Calculated properties

N12 run on Tl2HSBr [P21/m], (100) surface, 18.0 Å film finished: calculated band gap E_g = 2.00 eV
r²SCAN run on Y3GeTe2 [C2/m] finished: calculated band gap E_g = 0.00 eV
HSE run on Mg4Zr5 [I4/mmm], (100) facet, 4.7 Å film finished: calculated band gap E_g = 0.00 eV
HSE run on Ba2SbAs3P2 [P1] finished: calculated band gap E_g = 0.84 eV